DFT results

According to DFT-r2SCAN, Ag6In3Al in P21/m has a formation energy per atom of 0.0 eV/atom.